[r2SCAN] KSiBO4 (Cm): heat of formation = -2.73 eV/atom
[r2SCAN] Co8H (Fm-3m): mean atomic volume = 9.9 Å3/atom
[r2SCAN+rVV10] K4H2Se (R-3m): net magnetization = 0.00 μ_B/atom
[r2SCAN] ReOsO4 (P2_12_12): maximum on-site magnetic moment = 0.28 μB, magnetization = 0.00 T, absolute DOS spin polarization at EF = 0.0 %, energy change from FM to the most stable non-FM ordering = -24 meV per magnetic atom
[r2SCAN+U] Bi3Ni2TaO9 (P212121): maximum on-site magnetic moment = 1.70 μB, magnetization = 0.00 T, energy change from FM to the most stable non-FM ordering = -39 meV per magnetic atom
[r2SCAN+U] double perovskite RuNiNd2O6 (remark: 4f moments left out): maximum on-site magnetic moment = 1.66 μB, magnetization = 0.00 T, energy change from FM to the most stable non-FM ordering = -17 meV per magnetic atom
[PBE] OsTa3LiB5 (P-1): net magnetization = 0.00 μ_B/atom
[r2SCAN+rVV10] ZrGa2Br6 (P2_1/c): mean atomic volume = 30.2 Å3/atom
[r2SCAN] Ag7O10 (R-3m): mean atomic volume = 14.1 Å3/atom
[r2SCAN] NiCo (P4/nmm): maximum on-site magnetic moment = 2.00 μB, magnetization = 1.41 T, absolute DOS spin polarization at EF = 69 %, energy change from FM to the most stable non-FM ordering = 52 meV per magnetic atom [lab value: Co0.5Ni0.5 (alloy, Fm-3m): saturation moment per atom = 1.14 μB; NiCo (Fm-3m): ordered moment = 1.8 μB (for Co, neutron diffraction)]
[PBE linear response, mean field] NbMn2Co4Ge (P4/mmm), transition: Curie: mean-field Curie temperature from linear-response theory = 1224 K
[r2SCAN] Ta2Ni7Ga3 (P-3m1): net magnetization = 0.00 μ_B/atom
[r2SCAN] TaRhPt (Ama2): heat of formation = -0.66 eV/atom
[r2SCAN] Cu2BaS2 (P-3m1): computed smallest direct gap = 1.24 eV [lab value: Cu2BaS2 (α, Pnma): band gap = 2.3 eV]
[PBEsol] OsO2 (P-31m): net magnetization = 0.00 μ_B/atom
[r2SCAN] Ag2K4Te3 (Cmcm): heat of formation = -0.82 eV/atom